First-principles data

bare monoclinic-phase HfO₂ (1̄11) substrate, surface O atom (bonded to 3 Hf, and to Si of the adsorbate; 0.5 Å below the adsorbate-free surface's top heavy atom) beside intact adsorbed Si(OEt)4, at a coverage of 0.76/nm² | PBEsol ΔSCF on r2SCAN+rVV10 geometries (remark: its lab check passed, but had no case like this) | BE(O 1s) relative to E_vac of the surface prior to adsorption (single-line experimental calibration): 536.39 eV | O 1s binding energy shift relative to the substrate peak: 0.74 eV
pristine (11̄02) facet of α-phase Al₂O₃, surface O atom (bonded to H and 3 Al; donating an H bond to S; 0.1 Å above the adsorbate-free surface's top heavy atom) beside reacted H2S (split into SH (on Al) and H (on O)), at a coverage of 0.82/nm² | HSE06 ΔSCF on r2SCAN+rVV10 geometries (remark: its lab check passed, but had no case like this; other products may be lower) | BE(O 1s) relative to E_vac of the surface prior to adsorption (single-line experimental calibration): 537.41 eV | O 1s binding energy shift relative to the substrate peak: 1.50 eV
amorphous InGaZnO₄ with a surface OH density of 6.9 nm⁻², surface O atom (bonded to H and In; accepting an H bond from F; 0.2 Å above the adsorbate-free surface's top heavy atom) beside intact adsorbed HF, at a coverage of 0.86/nm² | r2SCAN ΔSCF on r2SCAN+rVV10 geometries (remark: its lab check passed, but had no case like this; one small patch, and a learned potential made the glass; the surface is metastable, as it has a lower form; at best metastable, as a reacted form is lower; a bond of the surface opens) | BE(O 1s) relative to E_vac of the surface prior to adsorption (single-line experimental calibration): 536.41 eV | O 1s binding energy shift relative to the substrate peak: 1.87 eV | initial-state contribution to the substrate-referenced oxygen 1s binding-energy shift: 0.35 eV | final-state contribution to the O 1s core-level shift relative to the substrate peak: 1.52 eV
amorphous SiO2 with 4.1 Si-CH3 per nm², O atom (in C12H28HfO4; bonded to C and Hf; one of 3 alike) of reacted Hf(OiPr)4 (split into C9H21HfO3 (on O) and C3H7O (on Si)), coverage 0.34 per nm² | r2SCAN ΔSCF on r2SCAN+rVV10 geometries (remark: its lab check passed, but had no case like this; one small patch, and a learned potential made the glass; other products may be lower) | BE(O 1s) relative to E_vac of the surface prior to adsorption (single-line experimental calibration): 536.07 eV | O 1s binding energy shift relative to the substrate peak: -1.27 eV | initial-state contribution to the substrate-referenced oxygen 1s binding-energy shift: -0.75 eV | final-state contribution to the O 1s core-level shift relative to the substrate peak: -0.52 eV